Computed values

Crystal & Space group & Case & Method & Remark & Result & experiment \\
\hline
NiInSn & Ima2 & - & DFT-PBEsol & - & V/N 18.1 Å³ per atom & - \\
PdAg$_{3}$ & P6$_{3}$/mmc & - & PET-OMAD-S (machine-learned potential) & - & V/N 16.1 Å³ per atom & - \\
Sr$_{4}$SeSBr$_{4}$ & C2/m & - & optB88-vdW & - & ΔE$_{f}$ -2.40 eV per atom & - \\
ordered Ba$_{2}$Sn$_{0.5}$Si$_{0.5}$Te$_{4}$ & Pm & - & DFT-PBEsol & without LO-TO splitting & highest-frequency Γ mode without LO–TO splitting 350 cm-1 & - \\
AgGaTe2 & R-3m & on the lattice of InGaTe2 & r2SCAN+D4 & - & density of states within about 0.2 eV of the Fermi energy 0.560 states/eV per atom; average v$_{F}$ 5.616 10⁵ m/s & - \\
ScTlSe$_{2}$ & P6$_{3}$/mmc & - & DFT-r2SCAN & - & calculated min. direct gap 1.530 eV & - \\
PbSi$_{2}$CGe$_{2}$ & P3m1 & +1% biaxial strain in the (11-20) plane & DFT-PBEsol & - & lowest optical phonon frequency at Γ (imaginary shown as negative) 56.51 cm-1 & - \\
K$_{3}$Ta$_{2}$SbO$_{9}$ & P-3m1 & - & MVS & doubtful & hole eff. mass (directional harmonic avg.) 1.351 mₑ & - \\
PCl$_{3}$ & P6$_{3}$ & at 1.5 GPa & r2SCAN+D3(BJ) & without LO-TO splitting & highest-frequency Γ mode without LO–TO splitting 501 cm-1 & - \\
HfRhNiCu & Pmmm & - & MS-PBEl & - & ΔE$_{f}$ -0.57 eV per atom & - \\
KBrF2 & P63/mmc & - & DFT (LDA) & - & ΔE$_{f}$ -2.01 eV per atom & - \\
MgP2O6 & P-31m & on the lattice of MgAs2O6 & DFT-r2SCAN & - & calculated electronic band gap 4.47 eV & - \\
MgPd3Co2 & P-3m1 & - & PET-OMat-S (machine-learned potential) & - & ΔE$_{f}$ -0.11 eV per atom & - \\
Ti$_{6}$O & P-31m & - & optB86b-vdW & - & calculated electronic band gap 0.00 eV & - \\
Al3Ni2 & Immm & - & DFT-PBEsol & without LO-TO splitting & highest-frequency Γ mode without LO–TO splitting 367 cm-1 & - \\
wurtzite CdS & P6$_{3}$mc & -2% uniaxial strain along [11-20] & RS-DDH & - & calculated electronic band gap 2.22 eV & unstrained CdS (wurtzite, P63mc): band gap 2.42 eV (at Γ) \\
TaPt$_{2}$S$_{3}$Se$_{3}$ & P3m1 & -0.8% uniaxial strain along [1-100] & rVV10 & - & lowest optical phonon frequency at Γ (imaginary shown as negative) 22.20 cm-1 & - \\
ordered Ga$_{0.5}$Al$_{0.5}$P & P-4m2 & - & PET-OMat-S (machine-learned potential) & - & V/N 20.9 Å³ per atom & - \\
AlNbO4 & I-4m2 & - & MACE-MPA-0 (machine-learned potential) & - & maximum zone-centre vibrational frequency of the computational cell 882.0 cm-1 & - \\
Lu$_{2}$B$_{3}$C & Imm2 & - & DFT-HSE06 & - & V/N 10.5 Å³ per atom & - \\
monoclinic Cu2CdGeSSe3 & Cm & - & HSE12s & - & calculated electronic band gap 1.24 eV & - \\
HfGeO4 & Cmmm & at 5 GPa & DFT-HSE06 & - & calculated electronic band gap 3.50 eV & - \\
YSc$_{2}$In$_{2}$N$_{5}$ & I4/mmm & - & DFT-PBEsol & without LO-TO splitting & highest-frequency Γ mode without LO–TO splitting 605 cm-1 & - \\
Pd$_{2}$Ga$_{3}$ & P-3m1 & on the lattice of Pd2Al3 & SCAN & - & density of states within about 0.2 eV of the Fermi energy 0.229 states/eV per atom & - \\
Mg$_{2}$B & P-3m1 & - & DFT-r2SCAN & - & cell parameter a 3.146 Å; length of lattice vector c 11.07 Å; theoretical density 2.079 g/cc; mean nearest-neighbor separation 2.466 Å & - \\
ordered Mg$_{0.5}$Zn$_{1.5}$LaAl$_{2}$ & P-4m2 & - & PET-MAD-S 1.6 (machine-learned potential) & without LO-TO splitting & highest-frequency Γ mode without LO–TO splitting 316 cm-1 & - \\
ordered Ga$_{0.25}$Al$_{0.75}$ & C2/m & - & DFT-HSE06 & - & ΔE$_{f}$ 0.03 eV per atom & - \\
AuTi2As3 & P-4m2 & - & DFT-PBEsol & without LO-TO splitting & highest-frequency Γ mode without LO–TO splitting 262 cm-1 & - \\
LaMn$_{2}$Ga$_{2}$ & I4/mmm & - & DFT-HSE06 & not the ground state & magnetization M 1.73 Bohr magnetons per atom & - \\
AuRhS$_{2}$ & R-3m & - & DFT-HSE06 & - & theoretical density 8.001 g/cc; mean nearest-neighbor separation 2.313 Å; cell parameter a 3.549 Å; length of lattice vector c 20.78 Å; mean bond length between the Au site and its 2 nearest neighbours 2.299 Å & - \\
D022 TaAl$_{3}$ & - & -1% biaxial strain in the (100) plane & rSCAN & - & density of states within about 0.2 eV of the Fermi energy 0.145 states/eV per atom & - \\
LiInS$_{2}$ & R-3m & - & DFT-HSE06 & - & theoretical density 4.140 g/cc; mean nearest-neighbor separation 2.637 Å; cell parameter a 3.738 Å; length of lattice vector c 18.48 Å; mean bond length between the S site and its 6 nearest neighbours 2.652 Å & LiInS2 (Pna21): density 3.52 g/cm³ (single crystal, as-grown, yellowish) \\